{"compound": "MgHfO3 (magnesium hafnate)", "space_group": "#148", "system": "ion: H, by: interstitial, directions: 3", "method": "a learned potential (on structures that it relaxed and DFT didn't)", "MLIP hydrogen interstitial migration energy for three-dimensional diffusion [eV]": 0.682}
{"compound": "Nd2MgSnO6", "space_group": "#14", "system": "ion: H, by: interstitial, directions: 3", "method": "a learned potential (on structures that it relaxed and DFT didn't)", "MLIP hydrogen interstitial migration energy for three-dimensional diffusion [eV]": 0.60}
{"compound": "orthorhombic LaInO3", "space_group": "Pnma", "system": "ion: H, by: interstitial, directions: 3", "method": "a learned potential (on structures that it relaxed and DFT didn't)", "MLIP hydrogen interstitial migration energy for three-dimensional diffusion [eV]": 0.617}